First-principles data

C₂H₂CdIN₃S [Pbcn] by r2SCAN+rVV10 → m_e* 4.50 mₑ
CaCoC2 [Amm2] by r2SCAN → cell volume per atom 12.6 A^3/atom
ZnMnGe2O6 [P21/c] by HSE06 → calculated energy band gap 2.74 eV
PdRhTe [Pnma] by r2SCAN → ⟨V_Bader⟩(Pd) 17.8 Å^3, ⟨V_Bader⟩(Rh) 16.4 Å^3, ⟨V_Bader⟩(Te) 20.5 Å^3
EuGe₄LaPt₂ [Amm2] by r2SCAN → density of states at the Fermi level 0.54 per eV per atom
AtCeO [P4/nmm] by HSE06 → calculated energy band gap 3.58 eV
ScMo6S8 [R-3] by r2SCAN → density of states at the Fermi level 0.32 per eV per atom
C₈H₁₀O₈ [P2₁/c] by r2SCAN+rVV10 → ⟨V_Bader⟩(C) 8.4 Å^3, ⟨V_Bader⟩(H) 2.5 Å^3, ⟨V_Bader⟩(O) 16.3 Å^3
Al₂Rh₂Y [P4/nmm] by r2SCAN → ρλ figure of merit along the worst transport axis 22.2 ×10⁻¹⁶ Ω m²
BaRhInGe [P4/nmm] by r2SCAN → CIELAB lightness 75, CIE a* 6, b* coordinate in CIELAB colour space 3, colour coordinate C* (CIELAB) 7
F₈RbTaTl₂ [P2/m] by r2SCAN → electron effective mass m* along a direction tilted 12° from the reciprocal axis a* 0.69 mₑ, electron m* at 12° relative to the c axis 1.8 mₑ, m_e*[010] 2.4 mₑ
C14 Laves phase CaLi₂ [P6₃/mmc] by r2SCAN → ρλ figure of merit along the worst transport axis 18.0 ×10⁻¹⁶ Ω m²
MgP₄Ru₆ [P-6m2] by r2SCAN → volume-specific absorption cross-section σ_abs/V of a small sphere in H₂O (400–700 nm) 14 μm²/μm³, volume-specific absorption cross-section σ_abs/V of a small sphere in H₂O (700–1350 nm) 4.5 μm²/μm³
H₂O₃Sr₂ [P-3m1] by r2SCAN+rVV10 → electron effective mass for density of states calculations 0.48 mₑ, conduction band effective density of states N_c at 300 K 8.3e+18 cm^-3, spacing of the two lowest CBs 2.66 eV, hole eff. mass 5.2 mₑ, hole DOS mass m_dh 9.0 mₑ, N_V (300 K) 6.8e+20 cm^-3
RuZn₄ [I4/m] by r2SCAN → Ru local moment 0.16 Bohr magnetons
GeMg₄S₆ [Cc] by r2SCAN → stiffness matrix element C11 69.1 GPa, stiffness matrix element C12 32.7 GPa, stiffness matrix element C13 23.0 GPa, stiffness matrix element C22 52.3 GPa, stiffness matrix element C23 23.8 GPa, stiffness matrix element C33 72.2 GPa